Task: estimate the r2SCAN + Kubo-Greenwood on PBEsol geometries result for randomly placed Al vacancies in RuAl (Pm-3m) (11.8 per 100 lattice sites, or 24% of the Al sites, begun with parallel moments, atoms at rest, averaged over directions, two spin channels in parallel) (remark: spin mixing could raise it; this functional tends to overestimate metals' moments; relaxed without spin).
Answer: residual resistivity 83.6 μΩ cm and residual resistivity per defect concentration 7.1 μΩ cm per % of sites